First-principles data

* rhombohedral HgCd4SSe4 [No. 160]: r2SCAN+rVV10 calculated band gap Eg 0.46 eV
* tetragonal Ti2Ir [No. 139]: MACE-MPA-0 (machine-learned potential) elastic stiffness constant C44 99.27 GPa, Poisson's ratio (Hill) 0.328, polycrystalline longitudinal sound velocity 5.654 km s⁻¹, vt (polycrystal) 2.861 km s⁻¹, elastic Debye temperature θD 384.6 K
* monoclinic MgCdHgZnS4 [No. 6]: PBEsol (remark: doubtful) ε∞ (isotropic average) 6.348, polarization-averaged long-wavelength refractive index 2.520
* monoclinic Ge2BiSbTe5 [No. 8]: r²SCAN average volume per atom 32.7 Å3/atom